vapor-phase ligand metathesis of NbBr$_{5}$ with SiH$_{2}$I$_{2}$ giving NbBr$_{4}$I and SiH$_{2}$BrI
functional: ωB97X-D3(BJ)
length of the new silicon–bromine bond in the second reaction product: 2.20 Å
Mayer bond order of the new Si-Br bond in the second product: 1.17
Hirshfeld charge at the Si center of the second product: 0.27 e